Relaxed structures from a DFT study of the etch step *Al + *OH + HI(g) → *Al-I + H2O(g) (HI turning OH into H2O) on hydroxylated α-Al2O3(0001), with 5.1 terminal OH and 5.1 bridging OH per nm²

They can include metastable forms, forms that only their symmetry keeps from distorting, and reference structures, such as a clean host or a free molecule. Many lattices were held, and may come from another functional. Learned potentials proposed many of the starting structures, and made any amorphous part.

A slab (56 Al, 29 H, 1 I and 98 O atoms), relaxed in r2SCAN+rVV10 with the first 56 atoms held:
184
Lattice="12.5758 0 0 -6.2879 10.891 0 0 0 25" pbc="T T F"
H 12.078 0.426 6
H 7.579 1.984 6.002
H 3.086 3.545 6.004
H -1.402 5.098 6.001
H 6.686 6.653 6.001
H 2.189 8.203 6
H -2.3 9.76 6
O 7.993 1.371 6.608
O 3.509 2.935 6.607
O -0.982 4.489 6.608
O 7.103 6.043 6.608
O 2.608 7.594 6.608
O -1.886 9.149 6.608
O 6.199 10.703 6.608
H 1.772 1.181 8.071
H 9.855 2.739 8.071
H 5.36 4.297 8.069
H 0.868 5.855 8.068
H -3.622 7.409 8.069
H 4.464 8.963 8.069
H -0.028 10.52 8.068
Al 7.934 1.521 8.303
Al 3.443 3.078 8.303
Al -1.048 4.633 8.303
Al 7.036 6.189 8.303
Al 2.545 7.744 8.303
Al -1.947 9.3 8.302
Al 6.138 10.855 8.303
O 1.209 1.086 8.858
O 9.293 2.642 8.858
O 4.803 4.198 8.859
O 0.311 5.755 8.858
O -4.18 7.31 8.858
O 3.904 8.866 8.857
O -0.588 10.422 8.857
O 10.981 0.625 9.012
O 3.784 1.529 9.037
O 6.489 2.181 9.012
O -0.707 3.085 9.038
O 1.997 3.737 9.011
O 7.378 4.64 9.038
O -2.493 5.293 9.012
O 2.887 6.196 9.038
O 5.591 6.848 9.012
O -1.605 7.752 9.038
O 1.1 8.405 9.012
O 6.479 9.307 9.038
O -3.392 9.96 9.012
O 1.988 10.864 9.038
Al 5.336 1.127 9.858
Al 0.844 2.683 9.858
Al 8.929 4.239 9.858
Al 4.438 5.794 9.858
Al -0.054 7.351 9.858
Al -4.545 8.906 9.858
Al 3.539 10.462 9.858
Al 2.731 0.52 10.201
Al 10.817 2.078 10.201
Al 6.323 3.634 10.199
Al 1.833 5.188 10.201
Al -2.657 6.743 10.202
Al 5.428 8.299 10.203
Al 0.935 9.855 10.2
O 4.304 0.079 11.092
O 6.743 0.549 11.121
O 9.609 0.963 11.137
O -0.187 1.636 11.097
O 2.252 2.103 11.124
O 5.114 2.519 11.137
O 7.897 3.194 11.089
O 10.339 3.662 11.125
O 0.625 4.074 11.138
O 3.406 4.748 11.095
O 5.843 5.217 11.124
O 8.71 5.631 11.142
O -1.083 6.303 11.095
O 1.355 6.773 11.125
O 4.219 7.19 11.139
O 7.001 7.857 11.101
O -3.139 8.325 11.126
O -0.273 8.743 11.138
O 2.51 9.415 11.096
O 4.948 9.883 11.127
O -4.766 10.296 11.14
Al 8.069 1.566 11.937
Al -1.814 9.337 11.949
Al 12.562 0.003 11.953
Al 3.576 3.117 11.951
Al -0.912 4.673 11.956
Al 7.169 6.223 11.961
Al 2.679 7.783 11.952
Al 5.4 1.032 12.45
Al 0.913 2.586 12.456
Al 8.998 4.152 12.46
Al 4.509 5.698 12.456
Al 0.014 7.255 12.459
Al -4.477 8.799 12.463
Al 3.608 10.367 12.455
O 8.352 0.072 13.264
O 11.221 0.486 13.287
O 1.084 0.953 13.312
O 3.864 1.626 13.269
O 6.726 2.047 13.274
O 9.17 2.519 13.3
O -0.623 3.185 13.276
O 2.239 3.597 13.279
O 4.678 4.065 13.315
O 7.446 4.74 13.258
O -2.245 5.152 13.289
O 0.191 5.62 13.309
O 2.972 6.299 13.265
O 5.831 6.71 13.289
O 8.274 7.167 13.33
O -1.528 7.844 13.27
O 1.344 8.273 13.285
O 3.782 8.742 13.327
O 6.558 9.401 13.279
O -3.155 9.818 13.282
O -0.718 10.294 13.305
Al 2.656 0.511 14.213
Al 10.742 2.085 14.205
Al 6.252 3.632 14.213
Al 1.762 5.181 14.204
Al -2.729 6.715 14.244
Al 5.357 8.286 14.219
Al 0.849 9.859 14.202
Al 8.122 1.487 14.516
Al 3.647 3.018 14.545
Al 2.752 7.69 14.547
Al -1.754 9.234 14.536
Al -6.236 10.799 14.547
Al -0.839 4.589 14.559
Al 7.251 6.113 14.561
O 9.671 1.078 15.333
O -0.196 8.851 15.349
O 6.99 0.424 15.395
O 2.494 1.964 15.398
O 5.199 2.609 15.376
O -1.979 3.529 15.422
O 0.715 4.167 15.373
O 6.073 5.082 15.408
O 8.79 5.645 15.368
O 1.599 6.629 15.381
O 4.301 7.285 15.379
O -2.901 8.178 15.4
O 5.185 9.749 15.422
O -4.687 10.39 15.368
O 7.756 3.097 15.52
O 3.276 4.612 15.543
O -2.117 10.828 15.548
O -0.314 1.497 15.554
O -1.183 6.185 15.571
O 6.884 7.718 15.572
O 2.39 9.269 15.606
Al 5.529 1.054 16.105
Al 1.047 2.618 16.109
Al 4.624 5.734 16.112
Al 0.17 7.317 16.099
Al -4.336 8.85 16.118
Al 3.725 10.428 16.064
Al 9.174 4.125 16.236
H 7.178 2.932 16.284
H 2.705 4.523 16.326
H -2.665 10.721 16.346
H 11.733 1.374 16.361
H -1.719 6.044 16.396
H 6.326 7.609 16.361
H 1.817 9.129 16.385
H 9.366 1.755 17.558
O 9.078 2.702 17.646
O 9.956 0.04 17.716
O 5.451 1.177 17.804
O 0.971 2.725 17.809
O 4.506 5.862 17.806
O 0.364 7.681 17.758
O -4.352 9.051 17.811
H 5.777 0.5 18.397
H 1.443 2.129 18.39
H 4.847 5.221 18.429
H 0.722 7.057 18.39
H -3.942 8.389 18.374
H 9.377 3.031 18.508
I -2.891 5.612 18.481
H 3.933 10.432 18.49

A slab (56 Al, 29 H, 1 I and 98 O atoms), relaxed in r2SCAN+rVV10 with the first 56 atoms held:
184
Lattice="12.5758 0 0 -6.2879 10.891 0 0 0 25" pbc="T T F"
H 12.078 0.426 6
H 7.579 1.984 6.002
H 3.086 3.545 6.004
H -1.402 5.098 6.001
H 6.686 6.653 6.001
H 2.189 8.203 6
H -2.3 9.76 6
O 7.993 1.371 6.608
O 3.509 2.935 6.607
O -0.982 4.489 6.608
O 7.103 6.043 6.608
O 2.608 7.594 6.608
O -1.886 9.149 6.608
O 6.199 10.703 6.608
H 1.772 1.181 8.071
H 9.855 2.739 8.071
H 5.36 4.297 8.069
H 0.868 5.855 8.068
H -3.622 7.409 8.069
H 4.464 8.963 8.069
H -0.028 10.52 8.068
Al 7.934 1.521 8.303
Al 3.443 3.078 8.303
Al -1.048 4.633 8.303
Al 7.036 6.189 8.303
Al 2.545 7.744 8.303
Al -1.947 9.3 8.302
Al 6.138 10.855 8.303
O 1.209 1.086 8.858
O 9.293 2.642 8.858
O 4.803 4.198 8.859
O 0.311 5.755 8.858
O -4.18 7.31 8.858
O 3.904 8.866 8.857
O -0.588 10.422 8.857
O 10.981 0.625 9.012
O 3.784 1.529 9.037
O 6.489 2.181 9.012
O -0.707 3.085 9.038
O 1.997 3.737 9.011
O 7.378 4.64 9.038
O -2.493 5.293 9.012
O 2.887 6.196 9.038
O 5.591 6.848 9.012
O -1.605 7.752 9.038
O 1.1 8.405 9.012
O 6.479 9.307 9.038
O -3.392 9.96 9.012
O 1.988 10.864 9.038
Al 5.336 1.127 9.858
Al 0.844 2.683 9.858
Al 8.929 4.239 9.858
Al 4.438 5.794 9.858
Al -0.054 7.351 9.858
Al -4.545 8.906 9.858
Al 3.539 10.462 9.858
Al 2.73 0.52 10.2
Al 10.817 2.077 10.202
Al 6.324 3.632 10.199
Al 1.832 5.189 10.2
Al -2.656 6.744 10.202
Al 5.426 8.3 10.201
Al 0.936 9.854 10.2
O 4.304 0.08 11.091
O 6.743 0.549 11.12
O 9.607 0.966 11.138
O -0.188 1.637 11.097
O 2.251 2.103 11.123
O 5.115 2.519 11.138
O 7.9 3.194 11.096
O 10.34 3.665 11.134
O 0.624 4.073 11.14
O 3.408 4.746 11.092
O 5.85 5.214 11.128
O 8.712 5.629 11.145
O -1.087 6.301 11.098
O 1.353 6.772 11.125
O 4.22 7.186 11.136
O 7.001 7.857 11.098
O -3.14 8.327 11.125
O -0.273 8.743 11.136
O 2.509 9.414 11.094
O 4.947 9.883 11.123
O -4.767 10.298 11.137
Al 8.066 1.56 11.942
Al 3.574 3.114 11.949
Al -1.811 9.339 11.948
Al 12.56 0.003 11.95
Al -0.908 4.674 11.964
Al 7.172 6.228 11.955
Al 2.679 7.781 11.956
Al 5.401 1.027 12.453
Al 0.908 2.586 12.457
Al 9.003 4.147 12.455
Al 4.505 5.701 12.452
Al 0.013 7.259 12.461
Al -4.476 8.805 12.46
Al 3.605 10.361 12.456
O 8.353 0.065 13.266
O 11.218 0.485 13.278
O 1.079 0.954 13.311
O 3.862 1.628 13.269
O 6.73 2.046 13.273
O 9.171 2.521 13.324
O -0.627 3.187 13.283
O 2.239 3.597 13.278
O 4.675 4.069 13.31
O 7.467 4.737 13.285
O -2.258 5.158 13.32
O 0.186 5.617 13.304
O 2.971 6.297 13.259
O 5.835 6.706 13.285
O 8.274 7.17 13.328
O -1.537 7.851 13.257
O 1.341 8.269 13.285
O 3.782 8.73 13.307
O 6.559 9.402 13.268
O -3.158 9.829 13.278
O -0.716 10.295 13.304
Al 2.648 0.517 14.211
Al 10.75 2.061 14.216
Al 6.238 3.627 14.193
Al 1.764 5.182 14.197
Al -2.718 6.75 14.242
Al 5.348 8.293 14.213
Al 0.856 9.84 14.239
Al 8.128 1.45 14.524
Al 3.641 3.018 14.546
Al -1.765 9.254 14.529
Al 6.332 10.791 14.544
Al -0.824 4.602 14.571
Al 7.231 6.142 14.552
Al 2.751 7.696 14.554
O -0.235 8.844 15.332
O 6.976 0.414 15.387
O 9.67 1.065 15.358
O 2.49 1.965 15.401
O 5.199 2.612 15.365
O -1.976 3.528 15.427
O 0.721 4.155 15.374
O 6.092 5.07 15.408
O 8.779 5.73 15.424
O 1.594 6.608 15.363
O 4.305 7.269 15.365
O -2.915 8.201 15.388
O 5.169 9.743 15.391
O -4.693 10.394 15.37
O -0.33 1.487 15.546
O 3.286 4.608 15.55
O 7.755 3.044 15.554
O -1.15 6.209 15.587
O 6.867 7.728 15.558
O 2.382 9.247 15.612
O -2.12 10.843 15.561
Al 9.113 4.147 16.003
Al 5.534 1.061 16.106
Al 1.033 2.602 16.112
Al 4.637 5.729 16.11
Al 0.223 7.37 16.132
Al -4.351 8.852 16.123
Al 3.715 10.403 16.106
H 7.143 2.952 16.306
H 2.697 4.524 16.319
H 6.305 7.634 16.348
H -2.692 10.739 16.342
H 11.732 1.329 16.361
H -1.652 6.118 16.446
H 1.89 8.948 16.464
O 0.956 8.126 17.531
O 5.547 1.266 17.799
O 0.909 2.687 17.806
O 9.018 3.912 17.819
O 4.562 5.901 17.803
O -4.429 8.987 17.816
O 3.846 10.771 17.774
H 9.364 3.074 18.166
H 1.415 7.617 18.204
H 9.507 4.689 18.321
H 5.918 0.61 18.392
H 1.312 2.066 18.413
H 4.913 5.28 18.44
H -3.915 8.391 18.372
H 4.261 10.193 18.416
I -1.896 6.44 18.803

A slab (56 Al, 27 H, 1 I and 97 O atoms), relaxed in r2SCAN+rVV10 with the first 56 atoms held:
181
Lattice="12.5758 0 0 -6.2879 10.891 0 0 0 25" pbc="T T F"
H 12.078 0.426 6
H 7.579 1.984 6.002
H 3.086 3.545 6.004
H -1.402 5.098 6.001
H 6.686 6.653 6.001
H 2.189 8.203 6
H -2.3 9.76 6
O 7.993 1.371 6.608
O 3.509 2.935 6.607
O -0.982 4.489 6.608
O 7.103 6.043 6.608
O 2.608 7.594 6.608
O -1.886 9.149 6.608
O 6.199 10.703 6.608
H 1.772 1.181 8.071
H 9.855 2.739 8.071
H 5.36 4.297 8.069
H 0.868 5.855 8.068
H -3.622 7.409 8.069
H 4.464 8.963 8.069
H -0.028 10.52 8.068
Al 7.934 1.521 8.303
Al 3.443 3.078 8.303
Al -1.048 4.633 8.303
Al 7.036 6.189 8.303
Al 2.545 7.744 8.303
Al -1.947 9.3 8.302
Al 6.138 10.855 8.303
O 1.209 1.086 8.858
O 9.293 2.642 8.858
O 4.803 4.198 8.859
O 0.311 5.755 8.858
O -4.18 7.31 8.858
O 3.904 8.866 8.857
O -0.588 10.422 8.857
O 10.981 0.625 9.012
O 3.784 1.529 9.037
O 6.489 2.181 9.012
O -0.707 3.085 9.038
O 1.997 3.737 9.011
O 7.378 4.64 9.038
O -2.493 5.293 9.012
O 2.887 6.196 9.038
O 5.591 6.848 9.012
O -1.605 7.752 9.038
O 1.1 8.405 9.012
O 6.479 9.307 9.038
O -3.392 9.96 9.012
O 1.988 10.864 9.038
Al 5.336 1.127 9.858
Al 0.844 2.683 9.858
Al 8.929 4.239 9.858
Al 4.438 5.794 9.858
Al -0.054 7.351 9.858
Al -4.545 8.906 9.858
Al 3.539 10.462 9.858
Al 2.732 0.52 10.201
Al 10.817 2.076 10.201
Al 6.325 3.632 10.2
Al 1.833 5.188 10.2
Al -2.658 6.745 10.2
Al 5.426 8.3 10.201
Al 0.935 9.856 10.201
O 4.306 0.08 11.095
O 6.745 0.549 11.127
O 9.608 0.964 11.14
O -0.186 1.636 11.097
O 2.252 2.104 11.125
O 5.117 2.519 11.139
O 7.899 3.191 11.097
O 10.337 3.659 11.125
O 0.624 4.075 11.138
O 3.406 4.747 11.094
O 5.846 5.216 11.124
O 8.709 5.631 11.138
O -1.085 6.304 11.095
O 1.354 6.772 11.124
O 4.217 7.187 11.138
O 7 7.86 11.094
O -3.137 8.328 11.125
O -0.273 8.743 11.138
O 2.509 9.415 11.095
O 4.948 9.884 11.126
O -4.765 10.298 11.14
Al 7.17 6.229 11.948
Al 12.561 0.004 11.955
Al 8.07 1.559 11.954
Al 3.577 3.116 11.951
Al -0.914 4.673 11.951
Al 2.678 7.784 11.952
Al -1.811 9.339 11.954
Al 5.406 1.03 12.458
Al 0.912 2.587 12.457
Al 8.997 4.143 12.455
Al 4.504 5.699 12.455
Al 0.016 7.254 12.456
Al -4.477 8.812 12.457
Al 3.609 10.365 12.457
O 8.359 0.072 13.271
O 11.221 0.487 13.286
O 1.083 0.955 13.316
O 3.865 1.627 13.268
O 6.732 2.045 13.286
O 9.169 2.513 13.321
O -0.629 3.182 13.271
O 2.238 3.599 13.282
O 4.675 4.067 13.31
O 7.457 4.737 13.268
O -2.254 5.155 13.282
O 0.187 5.622 13.311
O 2.966 6.294 13.27
O 5.83 6.711 13.281
O 8.271 7.178 13.31
O -1.524 7.852 13.269
O 1.34 8.266 13.28
O 3.781 8.733 13.313
O 6.56 9.407 13.272
O -3.151 9.824 13.284
O -0.71 10.29 13.316
Al 2.657 0.514 14.212
Al 10.744 2.067 14.213
Al 6.244 3.628 14.206
Al 1.759 5.181 14.216
Al -2.73 6.741 14.211
Al 5.351 8.295 14.217
Al 0.863 9.847 14.217
Al 3.645 3.02 14.545
Al -0.844 4.579 14.544
Al 7.231 6.136 14.538
Al 2.747 7.687 14.546
Al 8.141 1.461 14.551
Al -1.742 9.246 14.551
Al -6.234 10.802 14.554
O 6.985 0.411 15.399
O 9.693 1.055 15.377
O 2.494 1.964 15.394
O 5.199 2.614 15.365
O -2.001 3.525 15.401
O 0.703 4.168 15.367
O 6.085 5.077 15.392
O 8.783 5.724 15.358
O 1.592 6.635 15.399
O 4.297 7.279 15.372
O -2.899 8.19 15.397
O -0.193 8.835 15.373
O 5.188 9.748 15.402
O -4.682 10.392 15.374
O -1.215 6.17 15.546
O 2.376 9.282 15.541
O -0.311 1.509 15.567
O 7.778 3.053 15.587
O 3.279 4.612 15.556
O 6.87 7.725 15.55
O -2.105 10.839 15.564
Al 5.542 1.071 16.113
Al 1.056 2.628 16.116
Al 9.128 4.186 16.089
Al 4.64 5.732 16.112
Al 0.145 7.288 16.112
Al -4.345 8.843 16.112
Al 3.737 10.394 16.114
H 6.323 7.617 16.349
H 1.837 9.178 16.345
H 11.694 1.42 16.35
H 7.2 2.942 16.364
H 2.731 4.501 16.354
H -1.745 6.062 16.358
H -2.67 10.737 16.35
O 5.505 1.256 17.803
O 1.052 2.817 17.805
O 4.586 5.877 17.805
O 0.042 7.422 17.803
O -4.428 8.968 17.807
O 3.617 10.475 17.806
H 5.946 0.67 18.419
H 1.461 2.213 18.424
H 4.995 5.261 18.414
H 0.383 6.781 18.428
H -4.004 8.358 18.411
H 4.059 9.884 18.415
I 9.203 4.467 18.57

A slab (56 Al, 27 H, 1 I and 97 O atoms), relaxed in r2SCAN+rVV10 with the first 56 atoms held:
181
Lattice="12.5758 0 0 -6.2879 10.891 0 0 0 25" pbc="T T F"
H 12.078 0.426 6
H 7.579 1.984 6.002
H 3.086 3.545 6.004
H -1.402 5.098 6.001
H 6.686 6.653 6.001
H 2.189 8.203 6
H -2.3 9.76 6
O 7.993 1.371 6.608
O 3.509 2.935 6.607
O -0.982 4.489 6.608
O 7.103 6.043 6.608
O 2.608 7.594 6.608
O -1.886 9.149 6.608
O 6.199 10.703 6.608
H 1.772 1.181 8.071
H 9.855 2.739 8.071
H 5.36 4.297 8.069
H 0.868 5.855 8.068
H -3.622 7.409 8.069
H 4.464 8.963 8.069
H -0.028 10.52 8.068
Al 7.934 1.521 8.303
Al 3.443 3.078 8.303
Al -1.048 4.633 8.303
Al 7.036 6.189 8.303
Al 2.545 7.744 8.303
Al -1.947 9.3 8.302
Al 6.138 10.855 8.303
O 1.209 1.086 8.858
O 9.293 2.642 8.858
O 4.803 4.198 8.859
O 0.311 5.755 8.858
O -4.18 7.31 8.858
O 3.904 8.866 8.857
O -0.588 10.422 8.857
O 10.981 0.625 9.012
O 3.784 1.529 9.037
O 6.489 2.181 9.012
O -0.707 3.085 9.038
O 1.997 3.737 9.011
O 7.378 4.64 9.038
O -2.493 5.293 9.012
O 2.887 6.196 9.038
O 5.591 6.848 9.012
O -1.605 7.752 9.038
O 1.1 8.405 9.012
O 6.479 9.307 9.038
O -3.392 9.96 9.012
O 1.988 10.864 9.038
Al 5.336 1.127 9.858
Al 0.844 2.683 9.858
Al 8.929 4.239 9.858
Al 4.438 5.794 9.858
Al -0.054 7.351 9.858
Al -4.545 8.906 9.858
Al 3.539 10.462 9.858
Al 2.732 0.52 10.201
Al 10.817 2.076 10.201
Al 6.325 3.632 10.2
Al 1.833 5.188 10.2
Al -2.658 6.745 10.2
Al 5.426 8.3 10.2
Al 0.935 9.856 10.2
O 4.306 0.08 11.095
O 6.745 0.549 11.126
O 9.608 0.964 11.14
O -0.186 1.636 11.097
O 2.252 2.104 11.125
O 5.117 2.519 11.14
O 7.899 3.191 11.097
O 10.337 3.659 11.125
O 0.624 4.074 11.138
O 3.407 4.747 11.095
O 5.846 5.216 11.125
O 8.709 5.63 11.138
O -1.085 6.303 11.095
O 1.355 6.771 11.124
O 4.218 7.187 11.139
O 6.999 7.86 11.094
O -3.137 8.328 11.125
O -0.273 8.743 11.137
O 2.509 9.416 11.095
O 4.948 9.884 11.126
O -4.765 10.298 11.139
Al 7.17 6.229 11.948
Al 12.561 0.004 11.955
Al 8.069 1.559 11.955
Al 3.577 3.115 11.952
Al -0.914 4.672 11.951
Al 2.678 7.784 11.952
Al -1.812 9.339 11.953
Al 5.406 1.03 12.458
Al 0.913 2.587 12.458
Al 8.997 4.142 12.455
Al 4.504 5.699 12.455
Al 0.016 7.254 12.455
Al -4.477 8.812 12.457
Al 3.608 10.365 12.457
O 8.358 0.072 13.272
O 11.221 0.487 13.286
O 1.084 0.955 13.316
O 3.866 1.627 13.269
O 6.732 2.045 13.287
O 9.169 2.513 13.321
O -0.628 3.182 13.271
O 2.238 3.599 13.283
O 4.675 4.067 13.312
O 7.457 4.737 13.268
O -2.254 5.154 13.282
O 0.187 5.622 13.311
O 2.966 6.293 13.27
O 5.83 6.711 13.282
O 8.27 7.178 13.31
O -1.524 7.851 13.267
O 1.34 8.265 13.28
O 3.78 8.733 13.313
O 6.56 9.407 13.272
O -3.151 9.823 13.282
O -0.71 10.29 13.315
Al 2.658 0.513 14.214
Al 10.744 2.066 14.213
Al 6.244 3.628 14.205
Al 1.759 5.181 14.216
Al -2.73 6.74 14.209
Al 5.351 8.295 14.217
Al 0.863 9.846 14.218
Al 3.646 3.02 14.548
Al -0.843 4.579 14.544
Al 7.231 6.137 14.538
Al 2.747 7.686 14.546
Al -1.743 9.244 14.547
Al 8.14 1.461 14.552
Al -6.234 10.802 14.553
O 6.983 0.412 15.402
O 9.693 1.055 15.378
O 2.494 1.965 15.396
O 5.201 2.613 15.369
O -2.001 3.525 15.401
O 0.704 4.168 15.368
O 6.087 5.076 15.394
O 8.783 5.724 15.357
O 1.593 6.635 15.4
O 4.297 7.279 15.372
O -2.899 8.188 15.393
O -0.194 8.835 15.372
O 5.188 9.748 15.403
O -4.684 10.391 15.374
O -1.215 6.169 15.547
O 2.375 9.282 15.537
O -0.311 1.509 15.566
O 7.779 3.054 15.585
O 3.281 4.612 15.559
O 6.872 7.725 15.554
O -2.111 10.836 15.555
Al 5.535 1.065 16.112
Al 1.055 2.628 16.116
Al 9.129 4.186 16.087
Al 4.642 5.733 16.113
Al 0.144 7.288 16.113
Al -4.341 8.844 16.113
Al 3.736 10.393 16.113
H 11.694 1.422 16.349
H 1.839 9.179 16.344
H -2.665 10.732 16.349
H 7.194 2.951 16.356
H 2.73 4.502 16.355
H -1.745 6.06 16.358
H 6.321 7.617 16.35
O 5.453 1.215 17.804
O 1.039 2.815 17.805
O 4.598 5.882 17.806
O 0.042 7.424 17.804
O -4.397 8.981 17.807
O 3.604 10.468 17.804
H 5.872 0.618 18.424
H 1.456 2.217 18.426
H 5.019 5.274 18.414
H 0.38 6.785 18.43
H -3.974 8.364 18.406
H 4.029 9.869 18.418
I 9.193 4.474 18.567

A slab (56 Al, 27 H, 1 I and 97 O atoms), relaxed in r2SCAN+rVV10 with the first 56 atoms held:
181
Lattice="12.5758 0 0 -6.2879 10.891 0 0 0 25" pbc="T T F"
H 12.078 0.426 6
H 7.579 1.984 6.002
H 3.086 3.545 6.004
H -1.402 5.098 6.001
H 6.686 6.653 6.001
H 2.189 8.203 6
H -2.3 9.76 6
O 7.993 1.371 6.608
O 3.509 2.935 6.607
O -0.982 4.489 6.608
O 7.103 6.043 6.608
O 2.608 7.594 6.608
O -1.886 9.149 6.608
O 6.199 10.703 6.608
H 1.772 1.181 8.071
H 9.855 2.739 8.071
H 5.36 4.297 8.069
H 0.868 5.855 8.068
H -3.622 7.409 8.069
H 4.464 8.963 8.069
H -0.028 10.52 8.068
Al 7.934 1.521 8.303
Al 3.443 3.078 8.303
Al -1.048 4.633 8.303
Al 7.036 6.189 8.303
Al 2.545 7.744 8.303
Al -1.947 9.3 8.302
Al 6.138 10.855 8.303
O 1.209 1.086 8.858
O 9.293 2.642 8.858
O 4.803 4.198 8.859
O 0.311 5.755 8.858
O -4.18 7.31 8.858
O 3.904 8.866 8.857
O -0.588 10.422 8.857
O 10.981 0.625 9.012
O 3.784 1.529 9.037
O 6.489 2.181 9.012
O -0.707 3.085 9.038
O 1.997 3.737 9.011
O 7.378 4.64 9.038
O -2.493 5.293 9.012
O 2.887 6.196 9.038
O 5.591 6.848 9.012
O -1.605 7.752 9.038
O 1.1 8.405 9.012
O 6.479 9.307 9.038
O -3.392 9.96 9.012
O 1.988 10.864 9.038
Al 5.336 1.127 9.858
Al 0.844 2.683 9.858
Al 8.929 4.239 9.858
Al 4.438 5.794 9.858
Al -0.054 7.351 9.858
Al -4.545 8.906 9.858
Al 3.539 10.462 9.858
Al 2.732 0.52 10.201
Al 10.816 2.076 10.201
Al 6.325 3.632 10.2
Al 1.833 5.188 10.2
Al -2.658 6.745 10.2
Al 5.426 8.3 10.2
Al 0.935 9.856 10.2
O 4.306 0.08 11.095
O 6.745 0.549 11.126
O 9.608 0.964 11.141
O -0.186 1.636 11.097
O 2.252 2.104 11.126
O 5.117 2.519 11.14
O 7.899 3.191 11.097
O 10.337 3.659 11.126
O 0.624 4.074 11.139
O 3.406 4.747 11.095
O 5.845 5.216 11.125
O 8.709 5.63 11.138
O -1.085 6.303 11.095
O 1.354 6.772 11.124
O 4.217 7.187 11.138
O 6.999 7.86 11.094
O -3.137 8.328 11.124
O -0.274 8.743 11.137
O 2.509 9.416 11.095
O 4.948 9.884 11.126
O -4.765 10.299 11.139
Al 7.17 6.228 11.948
Al 12.561 0.004 11.955
Al 8.069 1.559 11.955
Al 3.577 3.115 11.954
Al -0.914 4.672 11.952
Al 2.678 7.784 11.951
Al -1.812 9.339 11.952
Al 5.405 1.03 12.457
Al 0.912 2.587 12.459
Al 8.997 4.141 12.455
Al 4.504 5.699 12.455
Al 0.015 7.254 12.455
Al -4.477 8.811 12.456
Al 3.609 10.365 12.457
O 8.358 0.072 13.271
O 11.221 0.487 13.286
O 1.084 0.955 13.316
O 3.867 1.628 13.27
O 6.731 2.044 13.287
O 9.169 2.513 13.323
O -0.629 3.181 13.274
O 2.238 3.599 13.285
O 4.675 4.067 13.313
O 7.457 4.736 13.267
O -2.254 5.153 13.283
O 0.186 5.622 13.311
O 2.965 6.293 13.269
O 5.83 6.711 13.281
O 8.27 7.178 13.309
O -1.525 7.851 13.268
O 1.339 8.266 13.28
O 3.78 8.733 13.312
O 6.56 9.407 13.271
O -3.151 9.822 13.282
O -0.711 10.29 13.314
Al 2.659 0.513 14.214
Al 10.744 2.066 14.216
Al 6.244 3.627 14.204
Al 1.757 5.182 14.215
Al -2.731 6.74 14.209
Al 5.351 8.295 14.216
Al 0.862 9.847 14.217
Al -0.845 4.578 14.546
Al 7.231 6.136 14.537
Al 2.746 7.687 14.545
Al -1.744 9.243 14.547
Al 8.141 1.46 14.552
Al 3.647 3.021 14.551
Al -6.233 10.802 14.552
O 6.984 0.411 15.4
O 9.692 1.054 15.379
O 2.494 1.965 15.396
O 5.202 2.612 15.372
O -2.002 3.526 15.406
O 0.703 4.17 15.368
O 6.086 5.075 15.392
O 8.783 5.724 15.357
O 1.593 6.635 15.399
O 4.296 7.28 15.367
O -2.9 8.188 15.395
O -0.195 8.836 15.372
O 5.189 9.747 15.4
O -4.684 10.391 15.374
O -1.216 6.171 15.546
O 2.376 9.282 15.541
O -0.311 1.509 15.567
O 7.778 3.053 15.584
O 3.284 4.612 15.568
O 6.871 7.722 15.554
O -2.114 10.836 15.55
Al 5.535 1.06 16.111
Al 1.055 2.629 16.116
Al 9.126 4.186 16.09
Al 4.645 5.738 16.113
Al 0.144 7.288 16.111
Al -4.344 8.843 16.113
Al 3.74 10.393 16.114
H 1.836 9.176 16.345
H -2.666 10.734 16.345
H 11.699 1.412 16.353
H 7.191 2.95 16.354
H 2.727 4.502 16.36
H -1.748 6.062 16.357
H 6.324 7.611 16.353
O 5.453 1.186 17.805
O 1.047 2.82 17.805
O 4.63 5.919 17.804
O 0.051 7.424 17.803
O -4.412 8.977 17.807
O 3.64 10.474 17.807
H 5.88 0.579 18.41
H 1.471 2.223 18.421
H 5.051 5.318 18.419
H 0.411 6.789 18.423
H -4.004 8.351 18.406
H 4.085 9.877 18.407
I 9.167 4.478 18.57
